First-principles data

Calculations on CuGePS (R3m) (+2.25% shear strain between [1-100] and [11-20]) with r2SCAN yield an average distance from each atom to its closest neighbor of 2.216 Å, a shortest Cu–neighbor distance in the first coordination shell of 2.220 Å and a longest Cu–X distance (X = first-shell neighbor) of 2.285 Å. With r2SCAN, we obtain for Ca2Co3Cu (R-3m) a net magnetic moment μ of 0.61 μB per atom. With PET-OMAD-S (machine-learned potential), we obtain for perovskite potassium magnesium trifluoride a Poisson's ratio (Voigt–Reuss–Hill average) of 0.237, an aggregate compressional wave velocity VP of 6.512 km/s, a shear sound speed (polycrystalline) of 3.824 km/s and a Debye temperature (elastic) of 540.6 K. Experiment gives it a Poisson's ratio of 0.234 (perovskite, single crystal, 298 K, Hill average of single-crystal constants, ultrasonic pulse), a longitudinal speed of sound of 6.669 km/s (perovskite, single crystal, 293 K, Hill average of single-crystal constants, ultrasonic pulse), a transverse speed of sound of 3.938 km/s (perovskite, single crystal, 298 K, Hill average of single-crystal constants, ultrasonic pulse) and a Debye temperature of 557 K (perovskite, single crystal, 298 K, from elastic constants, from Hill average velocities, ultrasonic pulse). Calculations on Ta3VSn4 (#38) with r2SCAN yield an average volume per atom of 21.7 Å^3/atom.